Simulation summary

Q: What does harmonic transition-state theory on RPBE//rev-vdW-DF2 give for BHOC(CH3)(CHC(CH3)(O))* → acac* + BH* on Rh(211) (acac: acetylacetonate) (remark: further bonds break past the saddle)?
A: The log10 of the backward rate constant in s⁻¹ (300 °C, per site at unit coverages) is 3.8.

Q: What does ωB97M-V//ωB97X-D3(BJ) give for gaseous SrBr2 (name: strontium dibromide)?
A: The change in the cation's energy on relaxing from the neutral's geometry is -1.19 eV and the change in the anion's energy on relaxing from the neutral's geometry is -0.18 eV.

Task: estimate the scalar-relativistic CCSD(T) result for a free pair of neutral vanadium and arsenic atoms (b = 0 trajectory on the lowest electronic state found, as a function of relative translational energy) (remark: not checked against measurements).
Answer: distance of closest approach (at 1000 eV) 0.537 Å and distance of closest approach (at 3000 eV) 0.3778 Å

Task: estimate the BEEF-vdW on rescaled rev-vdW-DF2 geometries result for diffusion of subsurface N toward the Mo(110) surface (1.8 N/nm², most stable site at 2.15–4.3 Å depth → most stable site at depth ≤ 2.15 Å).
Answer: overall barrier (without zero-point energy) 1.07 eV

Task: estimate the r2SCAN+rVV10 result for polar o-HfO2 with 12.5% of the cations replaced by Sn (no applied stress, random alloy modelled by one Hf28Sn4O64 SQS, single-domain, axis convention: 1 the longest axis, 3 parallel to P on the fluorite-referenced branch) (remark: not checked against measurements).
Answer: piezoelectric constant e33 -1.91 C/m², piezoelectric constant e31 -2.58 C/m², piezoelectric constant e32 -1.70 C/m², piezoelectric constant e15 -0.39 C/m² and piezoelectric constant e24 0.44 C/m²

Task: estimate the r2SCAN-D4/SMD//B3LYP-D4 result for Si–N bond cleavage by aqueous H2PO4⁻ in the silicon nitride cluster model Si(NHSiH3)2F-NHSiH3 (3 additional explicit water molecules, 1 M etchant, associative mechanism) (remark: this method missed its lab check; ωB97M-V's Si-N barriers are far below those from measured etch rates).
Answer: Gibbs energy barrier at 25 °C (largest rise from the reactants or any minimum reached first) 35.1 kJ/mol and log10 of the Eyring rate per bond in s⁻¹ (25 °C, 1 mol/L of etchant) 6.6

Task: estimate the r2SCAN result for an isolated 0.75 nm thick (100) slab of cubic RuAl (Pm-3m, no. 221) (5 atomic layers thick, Al-terminated top and bottom, top side covered with 5.6 ordered Cl adatoms per nm², current in the [010] direction at 300 K) (remark: not checked against measurements).
Answer: ballistic conductance per width (Fermi level shifted by -0.2 eV) 8.18 G₀/nm, ballistic conductance per width (Fermi level shifted by -0.1 eV) 7.25 G₀/nm, ballistic conductance per width (Fermi level shifted by +0.1 eV) 4.72 G₀/nm and ballistic conductance per width (Fermi level shifted by +0.2 eV) 5.15 G₀/nm

Q: What does LDA give for wurtzite GaN with B on 16.7% of the cation sites ((0001) film at -1% biaxial strain, one quasi-random Ga40B8N48 cell) (remark: the same calculation in HSE06 missed its lab check)?
A: The calculated band gap (counting any defect levels) is 2.59 eV.

Task: estimate the r2SCAN result for interstitial N paired with Cu substituting for Al in cubic Al (Fm-3m, no. 225) (108-site cell, d_pair = 4.36 Å, 1 host neighbor in common, CN(N–Al) = 4).
Answer: change in the relaxation volume on pairing 0.6 Å³, largest displacement of a host atom 0.16 Å, Bader charge of Cu -0.81 e, shortest Cu-Al distance 2.70 Å, displacement of Cu off the lattice site 0.04 Å and Bader charge of N -2.46 e

Task: estimate the PBEsol (partly with r2SCAN force constants) + 3- and 4-phonon and isotope scattering result for zincblende ZnTe (remark: not checked against measurements).
Answer: mean phonon scattering rate at 300 K (0.5 THz) 3.6 ns⁻¹, mean phonon scattering rate at 300 K (1 THz) 6.0 ns⁻¹, mean phonon scattering rate at 300 K (1.5 THz) 62 ns⁻¹ and mean phonon scattering rate at 300 K (2 THz) 82 ns⁻¹

Q: What does r2SCAN+rVV10 give for initially unpassivated iridium (111) surface with fluorine adsorbed to an areal density of 11.8 atoms/nm² (0.76 nm² slab cell) (remark: this method missed its lab check on level shifts)?
A: The work function is 8.37 eV and the change in work function from the unmodified surface is 2.72 eV.

Q: What does r2SCAN give for a Ga atom (bonded to 4 O; 3.99 Å from the defect) at an O vacancy holding one H (charge +1; as H on metal; the missing O was bonded to 3 In and 1 Ga; nearest metals Ga at 1.7 Å, In at 2.2 Å, In at 2.5 Å, Ga at 3.3 Å and In at 3.4 Å) in amorphous InGaO_x (In/Ga = 3/1) (remark: not checked against measurements; a learned potential made the glass; without the cell's charged background, about 0.2 eV higher per unit of positive charge; with the core hole its sign may differ)?
A: The initial-state Ga 1s binding-energy shift (relative to its element's mean in the defect-free film) is 0.47 eV and the initial-state Ga 1s binding-energy shift (relative to the same atom without the defect) is 0.40 eV.

Q: What does PBEsol give for polar orthorhombic (Pca21) HfO2 with Y on 6.25% of the cation sites, Sc on 6.25% of the cation sites and compensating vacancies on 3.12% of the O sites (stress-free, one quasi-random Hf28Y2Sc2O62 cell, single domain, axis 1 the long one and 3 along the polarization as counted from fluorite) (remark: not checked against measurements)?
A: The elastic constant C44 is 77 GPa, the elastic constant C55 is 73 GPa and the elastic constant C66 is 106 GPa.

Task: estimate the ωB97M-V/SMD//B3LYP-D4 with no outer waters result for the aqueous conversion of [Ga(C2H2O2S)(H2O)4]⁺ (octahedral, singlet, ligand bound by 1 carboxyl O and 1 thiol S) to [Ga(C2H3O2S)(OH)(H2O)2]⁺ (trigonal bipyramidal, singlet, ligand bound by 1 carboxyl O and 1 thiol S, protonated at carboxyl O) (balanced by liquid water; ligand, in any protonation state: thioglycolate) (remark: not checked against measurements).
Answer: standard Gibbs energy change at 25 °C 7.8 kJ/mol

Task: estimate the harmonic transition-state theory on rev-vdW-DF2 result for the reaction Ir(acac)(CO)2* → Ir(acac)(CO)* + CO* on Al/Ir-terminated IrAl(110) (acac: acetylacetonate) (remark: this method missed its lab check on barriers).
Answer: log10 of the forward rate constant in s⁻¹ (200 °C) 7.5, log10 of the forward rate constant in s⁻¹ (300 °C) 8.5, log10 of the forward rate constant in s⁻¹ (400 °C) 9.2, log10 of the backward rate constant in s⁻¹ (300 °C, per site at unit coverages) 4.3 and log10 of the reaction probability per collision from the gas (300 °C) 0.0

Q: What does RPBE-D3//r2SCAN+rVV10 give for the SiF4/m-HfO2(-111) adsorption system, fluorinated surface with 18.3 fluorine atoms/nm² (molecularly adsorbed at 0.76 per nm²) (remark: not checked against measurements; the surface is metastable, as it has a lower form)?
A: The adsorption energy (negative if bound) is -0.12 eV.